{"formula": "AgPdSc", "sg": "Cmcm, orthorhombic", "case": "+1.5% shear, axes [010] and [100]", "xc": "HSE12s", "density of states within about 0.2 eV of the Fermi level [states/eV per atom]": 0.359, "energy relative to the unstrained cell [meV/atom]": 0.633, "shear stress [GPa]": 0.787}
{"formula": "ordered Ga₀.₇₅Al₀.₂₅P₀.₂₅As₀.₇₅", "sg": "Amm2, orthorhombic", "xc": "r2SCAN", "volume [Å³ per atom]": 22.1}
{"formula": "AlNiRuNb", "sg": "I4̄m2, tetragonal", "xc": "PBEsol", "density of states within about 0.2 eV of the Fermi level [states/eV per atom]": 0.671, "mean Fermi velocity [10⁵ m/s]": 2.322}
{"formula": "MgCN2", "sg": "R-3m", "case": "-2% uniaxial strain along [11-20]", "xc": "r2SCAN", "volume [Å³ per atom]": 10.7}
{"formula": "Ti2RhZn", "sg": "Fm-3m", "xc": "optPBE-vdW", "lowest optical phonon at the zone centre (negative if imaginary) [cm⁻¹]": 86.64}
{"formula": "AcOH", "sg": "R-3m", "xc": "PBEsol", "lowest optical phonon at the zone centre (negative if imaginary) [cm⁻¹]": 75.88, "mean electronic relative permittivity": 4.498, "long-wavelength refractive index (mean over directions)": 2.121, "birefringence (extraordinary less ordinary index)": -0.003}
{"formula": "ordered Mg₀.₅Cd₀.₂₅Zn₀.₂₅Te₀.₅Se₀.₅", "sg": "Pmm2, orthorhombic", "xc": "r²SCAN0", "calculated band gap [eV]": 3.14}
{"formula": "Cu₂NiSc₃", "sg": "Cmmm, orthorhombic", "xc": "r2SCAN", "remark": "without LO-TO splitting", "highest zone-center phonon frequency [cm⁻¹]": 243}
{"formula": "SnZnCu₂SeTe₃", "sg": "Cm, monoclinic", "case": "biaxially strained by +2% in the (001) plane", "xc": "PET-OMat-S (machine-learned potential)", "lowest optical phonon at the zone centre (negative if imaginary) [cm⁻¹]": 49.99}
{"formula": "Li2Sr2BrCl5", "sg": "P1", "xc": "HSE06", "remark": "without LO-TO splitting", "highest zone-center phonon frequency [cm⁻¹]": 297}
{"formula": "GdSnS", "sg": "P4/nmm", "xc": "PBEsol", "density [g/cm³]": 6.299, "mean distance to the nearest neighbour [Å]": 2.850, "lattice constant a [Å]": 4.428, "lattice constant c [Å]": 8.283, "mean distance from the S site to its 4 nearest neighbours [Å]": 2.637}
{"formula": "Ti₃S₂Te₄", "sg": "P3m1, trigonal", "xc": "r²SCAN+rVV10", "volume [Å³ per atom]": 24.8}
{"formula": "Ca₂SrF₆", "sg": "P3̄1m, trigonal", "case": "+1.6% (0001) biaxial strain, out-of-plane dimension fixed", "xc": "HSE06+BSE", "binding energy of the lowest direct exciton [eV]": 1.616, "energy of the lowest bright exciton [eV]": 6.994, "refractive index at 589 nm with excitons": 1.484}
{"formula": "Y₄MgSe₇", "sg": "Cm, monoclinic", "case": "+3% axial strain along [010] at fixed cross-section", "xc": "r2SCAN", "remark": "doubtful: this method may have relaxed the cell to another structure than the given one", "lowest optical phonon at the zone centre (negative if imaginary) [cm⁻¹]": 35.79, "mean electronic relative permittivity": 7.079}
{"formula": "InPdPtY", "sg": "F4̄3m, cubic", "xc": "r2SCAN", "density of states within about 0.2 eV of the Fermi level [states/eV per atom]": 0.449, "mean Fermi velocity [10⁵ m/s]": 7.505, "Drude plasma energy (mean over directions) [eV]": 6.004, "resistivity times mean free path, ρλ (mean over directions) [10⁻¹⁶ Ω m²]": 10.63}
{"formula": "Al3GaP2As2", "sg": "Pmm2", "xc": "PET-OMAD-S (machine-learned potential)", "remark": "without LO-TO splitting", "highest zone-center phonon frequency [cm⁻¹]": 435}
{"formula": "LaLuPt2", "sg": "Amm2", "xc": "r²SCAN+SOC", "formation energy [eV per atom]": -1.25}
{"formula": "HfAuCuAl", "sg": "F-43m", "xc": "HISS", "bulk modulus [GPa]": 151}
{"formula": "PdFe₄Cr", "sg": "F4̄3m, cubic", "xc": "MACE-MPA-0 (machine-learned potential)", "formation energy [eV per atom]": 0.06}
{"formula": "BiZrLi", "sg": "P4/nmm, tetragonal", "xc": "HSE06", "density of states within about 0.2 eV of the Fermi level [states/eV per atom]": 0.579, "shear modulus (Hill average) [GPa]": 12.66, "Young's modulus (Hill average) [GPa]": 34.17, "elastic constant C11 [GPa]": 74.45, "elastic constant C12 [GPa]": 23.11, "elastic constant C13 [GPa]": 18.37}
{"formula": "Fe₂CaBa₃O₉", "sg": "P3̄m1, trigonal", "xc": "PBEsol", "remark": "not the ground state", "net magnetic moment [μB per atom]": 0.40}
{"formula": "Zr3Co4Ge4", "sg": "Immm", "case": "-2.4% biaxial strain in the (001) plane, other dimensions held", "xc": "PET-OMat-S (machine-learned potential)", "energy relative to the unstrained cell [meV/atom]": 21.98, "mean in-plane stress, positive in tension [GPa]": -10.32}
{"formula": "Ti3Ga", "sg": "P63/mmc", "case": "on the lattice of Ti3Sn", "xc": "r2SCAN", "mean distance to the nearest neighbour [Å]": 2.879, "mean distance from the Ga site to its 12 nearest neighbours [Å]": 2.921}
{"formula": "SrAu2Cd", "sg": "R-3m", "xc": "SevenNet-0 (machine-learned potential)", "remark": "without LO-TO splitting", "highest zone-center phonon frequency [cm⁻¹]": 122}
{"formula": "LuBrI₂", "sg": "P2₁/m, monoclinic", "case": "+1.5% (010) biaxial strain, out-of-plane dimension fixed", "xc": "r²SCAN+D3(BJ)", "calculated band gap [eV]": 2.92}
{"formula": "CdZn5SSe5", "sg": "Cm", "xc": "LDA", "volume [Å³ per atom]": 22.1}
{"formula": "Ti₂C", "sg": "Pbcn, orthorhombic", "xc": "WC", "density of states within about 0.4 eV of the Fermi level [states/eV per atom]": 0.799}
{"formula": "SbRhF₆", "sg": "R3̄, rhombohedral", "xc": "PBEsol", "elastic constant C13 [GPa]": 18.02, "elastic constant C33 [GPa]": 54.56, "elastic constant C44 [GPa]": 35.04, "Poisson's ratio (Hill average)": 0.090, "longitudinal speed of sound in a polycrystal [km/s]": 2.884, "transverse speed of sound in a polycrystal [km/s]": 1.936}
{"formula": "ZnBeGeTe₄", "sg": "I4̄, tetragonal", "xc": "r2SCAN", "mean electron effective mass [electron masses]": 0.29}
{"formula": "Sr2MnO3", "sg": "Immm", "case": "-0.5% uniaxial strain along [010]", "xc": "r2SCAN", "remark": "without LO-TO splitting", "highest zone-center phonon frequency [cm⁻¹]": 551}
{"formula": "La₂Mg₃Ba", "sg": "P4/mmm, tetragonal", "case": "-4.5% axial strain along [110] at fixed cross-section", "xc": "PBEsol", "lowest optical phonon at the zone centre (negative if imaginary) [cm⁻¹]": 59.41}
{"formula": "AgIr₂Sc₃", "sg": "Cmmm, orthorhombic", "xc": "r²SCAN+rVV10", "density of states within about 0.2 eV of the Fermi level [states/eV per atom]": 0.477}